DFT results

TiHfO4 [No. 113] (-2.4% biaxial strain in the (110) plane) was studied in PBE, where its strain normal to the (110) plane equals 0.875 %.